First-principles data

Q: What does G0W0@ωB97X-D3(BJ)//ωB97X-D3(BJ) give for gaseous Ni(EtCp)F (name: (ethylcyclopentadienyl)fluoronickel) (remark: not checked against measurements)?
A: The EB of occupied level 1 (numbered from the HOMO, degenerate levels grouped) is 8.5 eV, the EB of occupied level 2 (numbered from the HOMO, degenerate levels grouped) is 8.8 eV, the EB of occupied level 3 (numbered from the HOMO, degenerate levels grouped) is 9.5 eV, the EB of occupied level 4 (numbered from the HOMO, degenerate levels grouped) is 9.8 eV, the EB of occupied level 5 (numbered from the HOMO, degenerate levels grouped) is 10.1 eV and the EB of occupied level 6 (numbered from the HOMO, degenerate levels grouped) is 10.2 eV.